Formula  Symmetry  System  Theory  Remark  Result
amorphous In-Zn oxide (In:Zn = 1:5)  -  O atom (bonded to 2 In and 2 Zn at 2.00 to 2.23 Å), defect-free, quenched sample 5  r²SCAN with semicore states  such values missed their lab check; a learned potential made the glass  NQCC C_Q for ¹⁷O -2.66 MHz
gallium nitride (GaN)  -  cadmium substitutional on gallium paired with a fluorine interstitial defect ($\mathrm{Cd_{Ga}}$–$\mathrm{F_{i}}$), charge -1, spin 1/2, about C1 symmetry, nucleus: N with 3 Ga at 1.88 to 2.02 Å and 1 Cd at 2.52 Å, with the most spin  DFT-HSE06  -  l = 1 component of the spin population in the atom's PAW sphere 0.495 electrons
TaN  P-6m2  free-standing 0.72 nm thick (0001) film, 5 atomic layers, both faces Ta-terminated, with 6.7 H atoms/nm² adsorbed in an ordered layer on the top face  DFT-r2SCAN  magnetic here, unlike the bulk, perhaps spuriously; not relaxed again in its lowest spin state  relaxed interlayer distance between layers 1 and 2 from the top 1.451 Å; relaxed interlayer distance between layers 2 and 3 from the top 1.439 Å; relaxed interlayer distance between layers 3 and 4 from the top 1.414 Å
amorphous Ga-Zn mixed oxide with a molar Ga-to-Zn ratio of 2:1  -  O atom (bonded to 1 Ga and 2 Zn; 2.87 Å from the defect) at an O vacancy (charge 0; the missing O was bonded to 2 Ga and 2 Zn; nearest metals Ga at 1.6 Å, Ga at 1.8 Å, Zn at 2.5 Å, Zn at 2.6 Å and Zn at 2.8 Å)  DFT-r2SCAN  not checked against measurements; a learned potential made the glass; with the core hole its sign may differ  initial-state contribution to the O 1s binding energy shift from the average over O atoms in the defect-free film 0.01 eV; initial-state contribution to the O 1s binding energy shift, referenced to the same atom with no defect present 0.27 eV
alpha-quartz germanium dioxide  -  aluminum substitutional on germanium paired with a fluorine substitutional on oxygen ($\mathrm{Al_{Ge}}$–$\mathrm{F_{O}}$), lowest-energy configuration for each charge state  DD-r²SCAN  the supercell may bias an open shell's anisotropy; not checked against measurements  biaxial strain coefficient of the formation energy ((001) plane, tensile strain positive) in charge state +1, Fermi energy at the valence-band maximum -3 meV/%; strain derivative of the defect formation energy for uniaxial stress along [100] (tensile strain positive), charge state +1, E$_{F}$ at the VBM, minimum over defect orientations -4 meV/%; maximum strain derivative of the defect formation energy over orientations, uniaxial tension along [100], charge state +1, Fermi level at the VBM 1 meV/%
wurtzite Al$_{0.67}$Sc$_{0.33}$N(0001) sandwiched between short-circuited Ru(0001) electrodes  -  8 cation planes thick, ordered alloy with zigzag chains of the rarer cation, hcp Ru strained to fit the film, abrupt single-domain model, with 1 N added for each outermost cation at its top interface, polarized toward the top interface, planes counted from the interface that the polarization points away from  r²SCAN+rVV10  not checked against measurements  layer-averaged cation Bader charge (cation layer 1) 2.20 e; layer-averaged cation Bader charge (cation layer 2) 2.23 e; layer-averaged cation Bader charge (cation layer 3) 2.23 e; layer-averaged cation Bader charge (cation layer 4) 2.23 e; layer-averaged cation Bader charge (cation layer 5) 2.23 e; layer-averaged cation Bader charge (cation layer 6) 2.23 e
siloxane-bridged bare quartz SiO$_{2}$(0001) (α phase)  -  one impact of a neutral 25 eV H atom, incident along the normal, aimed at a point 0.1 Å from the highest Si atom, on a line that passes 1.57 Å from O at the top and 1.51 Å from O 0.1 Å below the top, slab at 0 K  r²SCAN molecular dynamics  not checked against measurements; the pseudopotentials make the closest collision's repulsion too low; one trajectory, not a mean  final translational energy E$_{f}$ of scattered H 22.24 eV; reflected H energy as a percentage of its incident energy 88.9 %; exit angle of the scattered H from the surface normal 20 degrees; θ$_{scat}$ of reflected H (measured from the incident direction) 160 degrees
amorphous In-Ga-Zn oxide (In:Ga:Zn = 2:3:1)  -  O atom (bonded to 2 In and 1 Ga; 2.55 Å from the defect) at an O vacancy holding one H (charge +1; as H on metal; the missing O was bonded to 1 In, 2 Ga and 1 Zn; nearest metals Ga at 2.0 Å, Zn at 2.1 Å, In at 2.3 Å, Ga at 2.4 Å and Ga at 3.4 Å)  DFT-r2SCAN  not checked against measurements; a learned potential made the glass; includes a lasting rearrangement of the glass; without the cell's charged background, about 0.2 eV higher per unit of positive charge; with the core hole its sign may differ  initial-state contribution to the O 1s binding energy shift from the average over O atoms in the defect-free film -0.11 eV; initial-state contribution to the O 1s binding energy shift, referenced to the same atom with no defect present -0.08 eV
outward diffusion of F at the Si/Ti-terminated C54-TiSi$_{2}$(131) surface  -  axes a < b < c, the most weakly bound atom of an adsorbed layer of 5.4 F atoms/nm² (4 per cell), with the others left on the surface, from its most stable site 2.15 to 4.3 Å deep to that up to 2.15 Å deep  BEEF-vdW on rescaled rev-vdW-DF2 geometries  not checked against measurements; metastable, as a structure with a displaced host atom lies lower; the saddle leads to a state with a displaced host atom  overall classical barrier height (ZPE excluded) 1.25 eV
InAs (space group F-43m) doped with 5.6×10²⁰ cm⁻³ Sn occupying 3.12% of the As sublattice  -  ordered doping with neutral centers, lattice parameters constrained to undoped r2SCAN+rVV10 values, excluding spin-orbit coupling  DFT-r2SCAN  not checked against measurements; the mass is rough, as the band is strongly mixed  carrier group velocity at the Fermi surface divided by that of the pristine host band, corrected for the array's zone folding 1.01
bare Co(0001)  -  Zn atom (bonded to 3 Co of the surface) of the adsorbed product of the step ZnEt* → Zn* + Et* (earlier: ZnEt2 dissociates at its bond to Et), coverage 1.19 per nm²  r²SCAN ΔSCF on r²SCAN+rVV10 geometries  its lab check passed, but had no case like this; its calibration, in a metal, may not carry over; the product may have lower forms  Zn 2p3/2 core-level binding energy relative to E$_{F}$ (calibrated against one experimental peak) 1021.30 eV
Zn$_{3}$MgSe$_{4}$  P-43m  scandium substitutional on zinc ($\mathrm{Sc_{Zn}}$), ordered alloy  DD-RSH-CAM  a further charge may be stable; this method missed its lab check  maximum stable charge state, q$_{max}$ 1 e; minimum stable charge q$_{min}$ 0.00 e
gaseous Ge(NH2)(dmamp)  -  name: amido(1-dimethylamino-2-methyl-2-propoxo)germanium  G0W0@ωB97X-D3(BJ)//ωB97X-D3(BJ)  -  E$_{B}$ of occupied level 13 (numbered from the HOMO, degenerate levels grouped) 15.1 eV; E$_{B}$ of occupied level 14 (numbered from the HOMO, degenerate levels grouped) 15.6 eV; E$_{B}$ of occupied level 15 (numbered from the HOMO, degenerate levels grouped) 15.6 eV; E$_{B}$ of occupied level 16 (numbered from the HOMO, degenerate levels grouped) 16.6 eV; E$_{B}$ of occupied level 17 (numbered from the HOMO, degenerate levels grouped) 17.3 eV; E$_{B}$ of occupied level 18 (numbered from the HOMO, degenerate levels grouped) 18.3 eV
(111)-oriented silicon passivated with one hydrogen atom on each topmost atom  -  ordered monolayer of the alkene C8H7F9 (Si-H* + R-CH=CH2 → Si-CH2CH2R*, R = 1H,1H,2H,2H-perfluorohexyl), surface density 2.61 molecules per nm², 1 in each cell  rev-vdW-DF2  -  number of gauche dihedrals in the tail chains 0 per cell; ⟨N$_{bonds}$⟩ (molecule–surface) 1 per molecule; C(molecule)–Si(surface) bond length 1.92 Å
Zn$_{2}$SnO$_{4}$ (P$_{4122}$) with 12.5% Al substitution for Zn (3.1×10²¹ cm⁻³)  -  neutral dopants periodically arranged on sites with 6-fold oxygen coordination, undoped lattice constants from r2SCAN, SOC omitted  TASK on r²SCAN geometries  the same calculation in HSE06 missed its lab check  electron optical effective mass 0.651 mₑ; plasma energy E$_{p}$ without background dielectric screening 2.56 eV
fluorinated β-Ga$_{2}$O$_{3}$(010) with 2.9 terminal and 8.7 bridging F per nm²  -  etch step *GaF3 + HCl(g) → *GaF3-Cl + H (on 1 O), where Cl is shared with Ga (HCl splitting its H-Cl bond), computational cell spanning 1.37 nm² in the surface plane  RPBE//r²SCAN+rVV10  not checked against measurements; other bonds change too; the product isn't quite the equation's; the surface is metastable, as it has a lower form  energy of the product state with respect to the non-interacting reactants -0.25 eV